DFT results

formula; symmetry; case; method; result; measured
In3Al3N5Sb; Cm, monoclinic; -; r²SCAN; "calculated density 5.672 g/cc; mean distance to the closest neighbouring atom 2.040 Å; cell length a 11.26 Å; lattice parameter b 3.451 Å; unit-cell edge length c 10.19 Å; conventional unit-cell parameter β 114.2 degrees"; -
NbV2Mo3; C2/m, monoclinic; -; r²SCAN; "calculated density 8.804 g/cc; mean distance to the closest neighbouring atom 2.663 Å; cell length a 9.219 Å; lattice parameter b 4.477 Å; unit-cell edge length c 5.360 Å; conventional unit-cell parameter β 124.6 degrees"; -
ZrPd3; Pm-3m; -; r²SCAN; "calculated density 10.66 g/cc; mean distance to the closest neighbouring atom 2.827 Å; cell length a 3.998 Å; average distance from the Zr site to its 12 nearest neighbors 2.827 Å"; -
InBiS2; P2/c; -; PBEsol; "calculated density 6.394 g/cc; mean distance to the closest neighbouring atom 2.626 Å; cell length a 8.663 Å; lattice parameter b 3.709 Å; unit-cell edge length c 6.467 Å; conventional unit-cell parameter β 104.1 degrees"; -
cubic cadmium monosulfide; F-43m, cubic; -1% uniaxial strain parallel to [110]; r²SCAN; "calculated density 4.725 g/cc; mean distance to the closest neighbouring atom 2.545 Å; smallest first-neighbour distance of cadmium 2.545 Å; longest Cd–neighbour distance in the first coordination sphere 2.546 Å; strain averaged over the two transverse directions 0.363 %"; unstrained CdS (cubic, F-43m): density 4.82 g/cm³
Be2Cd2S3Te; R3m, rhombohedral; -; r²SCAN; "calculated density 4.425 g/cc; mean distance to the closest neighbouring atom 2.345 Å; cell length a 3.932 Å; unit-cell edge length c 39.24 Å; average distance from the Be site to its 4 nearest neighbors 2.352 Å"; -
Y3AlAs4; R3m, rhombohedral; -; r²SCAN; "calculated density 3.992 g/cc; mean distance to the closest neighbouring atom 2.662 Å; cell length a 4.372 Å; unit-cell edge length c 44.73 Å; As-site bond distance averaged over the first neighbor shell 2.715 Å"; -
Hf2CuGa; Amm2, orthorhombic; -; r²SCAN; "calculated density 11.52 g/cc; mean distance to the closest neighbouring atom 2.632 Å; cell length a 4.013 Å; lattice parameter b 3.372 Å; unit-cell edge length c 10.45 Å; average distance from the Cu site to its 9 nearest neighbors 2.749 Å"; -
InTaF6; R-3m, rhombohedral; -; r²SCAN; "calculated density 5.026 g/cc; mean distance to the closest neighbouring atom 2.033 Å; cell length a 7.703 Å"; -
LaZnGa2Al4; P4/mmm; -; r²SCAN; "calculated density 4.861 g/cc; mean distance to the closest neighbouring atom 2.654 Å; cell length a 4.433 Å; unit-cell edge length c 7.852 Å; average distance from the Zn site to its 8 nearest neighbors 2.593 Å"; -
In5GaP4As2; P1, triclinic; -; HSE06; "calculated density 4.957 g/cc; mean distance to the closest neighbouring atom 2.503 Å; cell length a 5.895 Å; lattice parameter b 5.897 Å; unit-cell edge length c 9.318 Å; mean separation ⟨d⟩ between gallium and its 4 closest neighbors 2.424 Å"; -
Y2PSb; P4/mmm, tetragonal; -; PBEsol; "calculated density 5.399 g/cc; mean distance to the closest neighbouring atom 2.939 Å; cell length a 4.156 Å; unit-cell edge length c 5.884 Å; average distance from the Y site to its 6 nearest neighbors 2.940 Å"; -
VPdSi; P63/mmc, hexagonal; -; r²SCAN; "calculated density 7.256 g/cc; mean distance to the closest neighbouring atom 2.542 Å; cell length a 4.207 Å; unit-cell edge length c 5.538 Å; average distance from the Pd site to its 7 nearest neighbors 2.631 Å"; -
LaTiAu2Zn; I-4m2, tetragonal; -; r²SCAN; "calculated density 10.14 g/cc; mean distance to the closest neighbouring atom 2.786 Å; cell length a 4.134 Å; unit-cell edge length c 12.39 Å; average distance from the Au site to its 5 nearest neighbors 2.699 Å"; -
Ba2Ta2O7; Imma, orthorhombic; -; HSE06; "calculated density 7.660 g/cc; mean distance to the closest neighbouring atom 2.078 Å; cell length a 7.631 Å; lattice parameter b 10.68 Å; unit-cell edge length c 7.965 Å; average distance from the Ta site to its 6 nearest neighbors 2.000 Å"; -
NaBaAs; F-43m, cubic; -; r²SCAN; "calculated density 3.727 g/cc; mean distance to the closest neighbouring atom 3.241 Å; cell length a 7.485 Å; average distance from the As site to its 8 nearest neighbors 3.241 Å"; -
VBiO5; C2/c; -; HSE06; "calculated density 5.128 g/cc; mean distance to the closest neighbouring atom 1.788 Å; cell length a 7.342 Å; lattice parameter b 8.841 Å; unit-cell edge length c 7.482 Å; conventional unit-cell parameter β 115.0 degrees"; -
La3AlC; Pm-3m; -; r²SCAN; "calculated density 5.322 g/cc; mean distance to the closest neighbouring atom 2.826 Å; cell length a 5.219 Å; average distance from the C site to its 6 nearest neighbors 2.610 Å"; -
BaCuAl2; R-3m, rhombohedral; -; r²SCAN; "calculated density 4.268 g/cc; mean distance to the closest neighbouring atom 2.790 Å; cell length a 4.275 Å; unit-cell edge length c 18.80 Å; average distance from the Cu site to its 6 nearest neighbors 2.529 Å"; -
Cs2SrZnBr6; Fm-3m, cubic; -; HSE06; "calculated density 4.159 g/cc; mean distance to the closest neighbouring atom 2.944 Å; cell length a 11.28 Å; average distance from the Zn site to its 6 nearest neighbors 2.637 Å"; -
BaGa; Cmcm, orthorhombic; -; PBEsol; "calculated density 5.229 g/cc; mean distance to the closest neighbouring atom 2.955 Å; cell length a 5.222 Å; lattice parameter b 11.18 Å; unit-cell edge length c 4.506 Å; average distance from the Ga site to its 2 nearest neighbors 2.537 Å"; -
W4Si3Ge5; Imm2, orthorhombic; -; r²SCAN; "calculated density 11.34 g/cc; mean distance to the closest neighbouring atom 2.624 Å; cell length a 4.643 Å; lattice parameter b 9.287 Å; unit-cell edge length c 8.036 Å; mean separation ⟨d⟩ between silicon and its 10 closest neighbors 2.675 Å"; -
Sr2NiAl2Ga; P-6m2; -; r²SCAN; "calculated density 3.911 g/cc; mean distance to the closest neighbouring atom 2.776 Å; cell length a 4.275 Å; unit-cell edge length c 9.596 Å; average distance from the Ni site to its 3 nearest neighbors 2.468 Å"; -
Ga5AlN4Sb2; Pmm2, orthorhombic; -; r²SCAN; "calculated density 6.032 g/cc; mean distance to the closest neighbouring atom 2.080 Å; cell length a 3.221 Å; lattice parameter b 11.68 Å; unit-cell edge length c 4.939 Å; average distance from the N site to its 4 nearest neighbors 2.020 Å"; -